Crystal, Symmetry, System, Method, Remark, Result
Zr3Sn, "Pm-3m, cubic", "Sn-site As (AsSn), sublattice concentration 1/8", r2SCAN+SOC, doubtful: it includes the strain energy of another functional's geometry, substitution energy -0.22 eV
triiron tetraoxide, "Fd-3m, cubic", "Fe-site Mo (MoFe) (4-fold site), sublattice concentration 1/12", GGA-PBEsol, -, lattice constant a 8.451 Å; mean distance from the doped site to its 4 nearest neighbours 1.810 Å; change in volume per atom 15.88 %
V5Ru2 (100), "C2/m, monoclinic", slab thickness = 13.9 Å, HSE06, -, density of states within about 0.2 eV of the Fermi level 0.587 states/eV per atom
SiSn (110), "Pnnm, orthorhombic", 9.8-Å-thick slab passivated with hydrogen, r²SCAN, -, theoretical band gap 1.24 eV
InGa5N3As3, "P3m1, trigonal", "N-site C (CN) (site 1 of 3), sublattice concentration 1/12", MACE-MPA-0 (machine-learned potential), -, substitution energy 1.97 eV
MgCdZnSe3, "P6_3mc, hexagonal", -, GGA-PBEsol, -, hole mass (harmonic mean over directions) 0.314 m_e; shear modulus (Hill average) 17.36 GPa; Young's modulus (Hill average) 46.96 GPa; elastic constant C11 76.71 GPa; elastic constant C12 43.08 GPa
La2Rh3Zn (10-10), "P6_3/mmc, hexagonal", slab thickness = 9.6 Å, v2-sregTM, -, density of states within about 0.2 eV of the Fermi level 0.704 states/eV per atom
LaAu10Ag2, "P-1, triclinic", "Au-site Ni (NiAu) (site 5 of 6), sublattice concentration 1/20", HSE06, -, substitution energy 0.96 eV
Cd3O2Cl2 (001), "P2_1/c, monoclinic", slab thickness = 6.0 Å, GGA-PBEsol, -, ionization energy 6.55 eV
BaTi2Nb2O6, "Cmmm, orthorhombic", "O-site F (FO) (6-fold site), sublattice concentration 1/18", r²SCAN, -, lattice constant a 5.816 Å; lattice constant b 5.822 Å; lattice constant c 8.181 Å; mean distance from the doped site to its 2 nearest neighbours 2.125 Å; change in volume per atom 0.295 %
D022 MoNi3, I4/mmm, "(100) surface, 7.1 Å film", vdW-DF3-opt2, -, density of states within about 0.2 eV of the Fermi level 0.891 states/eV per atom
Zr6N5O, C2/m, "(010) surface, 14.5 Å film", BLYP, doubtful: it includes the strain energy of another functional's geometry, surface energy 2.47 J/m2